formula & symmetry & system & method & theoretical smallest direct gap [eV] & observed \\
\hline
SiSe2 & Ibam & -0.75% biaxial strain in the (100) plane & PBE+D3(BJ) & 1.708 & - \\
alpha-KBH₄ & F-43m & +2% uniaxial deformation along [110], cell otherwise fixed & HSE06@PBE & 7.627 & - \\
zinc-blende TiC & F-43m & - & LDA (VWN) & 0.335 & - \\
ScTaO4 & Cmmm & -2% biaxial strain in the (100) plane & GW (G0W0 from PBE) & 4.123 & - \\
SnSSe & - & 2D slab & LDA+SOC & 1.330 & - \\
rock-salt AgBr & Fm-3m & -0.5% biaxial strain in the (111) plane & AM05 & 2.780 & unstrained AgBr (phase not stated): smallest direct gap 4.44 eV (4.2 K, exciton peak plus binding energy, optical absorption) \\
TiO₂ & P3₂21 & - & PBEsol & 3.472 & TiO2 (anatase, I41/amd): smallest direct gap 3.5 eV \\
CsBiF₆ & R-3 & strained +1.8% in shear between [1-100] and [0001] & HSE06@PBE & 5.069 & - \\
Sc2O3 & R-3c & at 2 GPa & PBEsol & 4.300 & Sc2O3 (cubic, Ia-3) at ambient pressure: band gap 6.0 eV \\
RbYTiO4 & I4mm & - & HSE06 & 4.236 & - \\
CdPtH₆ & R-3 & pressure: 6 GPa & GW (G0W0 from PBEsol) & 3.091 & - \\
MgZnTe₂ & R3m & -1.5% uniaxial deformation along [11-20], cell otherwise fixed & HSE06@PBE & 2.187 & - \\